{"formula": "bare buckled-dimer Ge(100)-p(2×2) surface", "case": "band of the antisymmetric N-C stretch of CH3 bonded to N (mixed with the rock of CH3 bonded to N; the higher in wavenumber of 2 such; 4 modes per cell) at the reacting site after the step Hf(NMe2)4 → Hf(NMe2)3* + NMe2*, cell area 1.3 nm²", "xc": "rev-vdW-DF2", "remark": "the product may have lower forms", "harmonic wavenumber (intensity-weighted mean) [cm-1]": 1145}
{"formula": "dissociation of adsorbed Co(CH3CH(CH3)NCHCNCH(CH3)CH3) into adsorbed Co and adsorbed CH3CH(CH3)NCHCNCH(CH3)CH3 on Co/Si-terminated CoSi2(110)", "xc": "RPBE//rev-vdW-DF2", "remark": "this method puts whole depositions too far uphill", "reaction energy (each species adsorbed separately) [eV]": -0.58}
{"formula": "AlN(0001) with 0.75 ML NH2 and 0.25 ML NH3 on the top-layer Al atoms", "case": "band of the wag of NH2 bonded to Al (mixed with the rock of NH2 bonded to Al; the 2nd highest in wavenumber of 4 such; 2 modes per cell), cell area 1.0 nm²", "xc": "r2SCAN+rVV10", "remark": "the slab has an unscreened polarization field", "harmonic wavenumber (intensity-weighted mean) [cm-1]": 706}
{"formula": "MgZnO2 (Pmc2₁) with 12.5% W substitution for Mg (2.6×10²¹ cm⁻³)", "case": "long-range-ordered alloy, regularly spaced neutral dopants, constrained to the pristine r2SCAN cell, no SO coupling", "xc": "TASK on r2SCAN geometries", "remark": "not checked against measurements; the host is distorted throughout the cell", "shift of the valence band edge on doping (aligned at the host's cores) [eV]": -0.060, "spectral weight kept by the valence band edge [%]": 58, "share of the valence band edge on W [%]": 0.2, "spin splitting of the valence band edge (minority minus majority) [eV]": 0.018}
{"formula": "bare W(110)", "case": "B atom (in B2H5; bonded to 3 H and B, and to 3 W of the surface) of the adsorbed product of the step B2H6 → H* + B2H5* (B2H6 dissociates at its B-H bond), coverage 0.88 per nm²", "xc": "r2SCAN on r2SCAN+rVV10 geometries", "remark": "the product may have lower forms", "Bader charge of B (ground state) [e]": 0.69, "Bader charge of B (with the core hole, counting its charge) [e]": -0.70, "adsorbate's gain of Bader electrons with the core hole (which overstates the charge transfer)": 1.06}
{"formula": "ZB indium(III) phosphide", "case": "Nb on the In site (Nb_In), ground-state structure at each charge state q", "xc": "HSE06", "transition level above the valence band top at a hydrostatic volume change of -1.5% (+1/0) [eV]": 0.616, "transition level above the valence band top at a hydrostatic volume change of +1.5% (+1/0) [eV]": 0.627, "transition level above the valence band top at -2% biaxial strain in the (001) plane in the most favourable orientation (+1/0) [eV]": 0.575, "transition level above the valence band top at +2% biaxial strain in the (001) plane in the most favourable orientation (+1/0) [eV]": 0.522, "transition level above the valence band top at -1% strain under uniaxial stress along [110] in the most favourable orientation (+1/0) [eV]": 0.577, "transition level above the valence band top at +1% strain under uniaxial stress along [110] in the most favourable orientation (+1/0) [eV]": 0.595}
{"formula": "cubic boron arsenide", "sg": "No. 216", "case": "As-site C at the 90° B-core Shockley partial, Burgers vector 1/6⟨112⟩, line along ⟨110⟩, glide plane (111), core structure: glide set, with the double-period reconstruction, one defect per 13.5 Å of line", "xc": "dielectric-dependent r2SCAN hybrid on r2SCAN geometries", "remark": "the same calculation in r2SCAN missed its lab check in Si; includes the potential of a charged line, which depends on the cell", "binding energy to the dislocation (positive if they attract, charge -1) [eV]": 0.39}
{"formula": "short-circuited W(110)/HfO2(001)/W(110) capacitor with a polar Pca2_1 film", "case": "8 cation planes thick, electrodes of bcc tungsten strained to match the film, sharp single-domain model, polarization counted from cubic fluorite, 1/2 O removed and 1/2 N added for every outermost cation at the top interface, polarized toward the top interface", "xc": "PBEsol with a finer k-mesh on r2SCAN+rVV10 geometries", "remark": "not checked against measurements; includes any change in the interface's reconstruction", "energy change from the stoichiometric interface (relative to O2 and N2 at 0 K, uncorrected) [eV per O replaced]": 2.01}
{"formula": "hydroxylated m-HfO2(001) slab with 7.6 bridge-bonded OH per nm² of surface", "case": "C atom (in C7H11HfN; bonded to 3 H and N; one of 2 alike) of the adsorbed product of the step O-H* + O-Hf(C5H5)(NMe2)2* → (O)2Hf(C5H5)(NMe2)* + HNMe2 (earlier: HfCp(NMe2)3 binds at O-H and loses NMe2 as HNMe2), surface coverage 0.95 nm⁻²", "xc": "r2SCAN+rVV10", "remark": "the product may have lower forms", "shortest bond length C-H [Å]": 1.09, "longest bond length C-H [Å]": 1.10, "bond length C-N [Å]": 1.46, "height above the adsorbate-free surface's top heavy atom [Å]": 1.6}
{"formula": "Sr-doped monoclinic HfO2 (P21/c) with Sr on 6.25% of cation sites and charge-compensating vacancies on 3.12% of O sites", "case": "on a (111) polar-phase template at +2% epitaxial strain, in its own energetically favored orientation, one Hf30Sr2O62 quasirandom configuration", "xc": "r2SCAN+rVV10", "mean in-plane stress (positive if tensile) [GPa]": -2.4}
{"formula": "tetragonal ZnMgSe2", "sg": "No. 115", "case": "Cr on the Mg site (Cr_Mg), alloy with ordered site occupancies", "xc": "DD-RSH-CAM", "distance from the Cr atom to its nearest neighbour, Se (charge +1) [Å]": 2.45, "displacement of the Cr atom from the lattice site (charge +1) [Å]": 0.10, "distance from the Cr atom to its nearest neighbour, Se (charge 0) [Å]": 2.55, "displacement of the Cr atom from the lattice site (charge 0) [Å]": 0.02, "distance from the Cr atom to its nearest neighbour, Se (charge -1) [Å]": 2.58, "displacement of the Cr atom from the lattice site (charge -1) [Å]": 0.04}
{"formula": "hydroxylated α-cristobalite SiO2(101) (single silanols, 4.9 OH/nm²)", "case": "band of the antisymmetric C-H stretch of CH2 bonded to C and Ru (2 modes per cell) at the reacting site after the step O-H* + Ru(EtCp)(dmpd) → O-Ru(dmpd)* + EtCpH (dmpd = 2,4-dimethylpentadienyl), cell area 1.6 nm²", "xc": "rev-vdW-DF2", "remark": "not checked against measurements; the product may have lower forms", "infrared intensity (per cell, field normal to the surface) [km/mol]": 3.4}